Computed values

orthorhombic Cu2SiP2 (Pmmm), pressure: 5 GPa by r2SCAN+rVV10 (remark: doubtful) => density of states N(E) averaged over approximately EF ± 0.2 eV 0.349 states/eV per atom
Mo5Ag2 (Fmmm), -2.25% biaxial strain in the (001) plane by r2SCAN meta-GGA => density of states N(E) averaged over approximately EF ± 0.2 eV 0.661 states/eV per atom, strain energy per atom 23.84 meV atom⁻¹, average in-plane stress (σxx + σyy)/2 (tensile > 0) -10.95 GPa
SiSn (P63/mmc) by DFT (PBEsol) => density of states N(E) averaged over approximately EF ± 0.2 eV 0.522 states/eV per atom, Fermi-surface average of vF 10.55 10⁵ m/s, energy difference ΔE with respect to the Cm phase 176.2 meV atom⁻¹
cubic cesium platinum gold oxide (Cs2PtAuO6) (Fm-3m) by revPBE => density of states N(E) averaged over approximately EF ± 0.2 eV 1.263 states/eV per atom
Sn3Te2 (P21/m) by DFT (PBEsol) => density of states N(E) averaged over approximately EF ± 0.2 eV 0.349 states/eV per atom
hexagonal titanium molybdenum nitride (TiMoN2) (P6_3/mmc), under biaxial strain of +2% in the (0001) plane, other dimensions fixed by DFT (PBEsol) => density of states N(E) averaged over approximately EF ± 0.2 eV 0.451 states/eV per atom
tetragonal strontium titanium niobium oxide (Sr2TiNbO6) (P4/mmm), -1.5% uniaxial strain parallel to [100] by DFT (PBEsol) => density of states N(E) averaged over approximately EF ± 0.2 eV 0.187 states/eV per atom, strain energy per atom 3.161 meV atom⁻¹, stress along the uniaxial loading direction (positive for tension) -5.363 GPa
Hf2Ru3N5 (I4/mmm) by SCAN => density of states N(E) averaged over approximately EF ± 0.2 eV 0.874 states/eV per atom, highest spin magnetic moment among all atomic sites 0.002 μ_B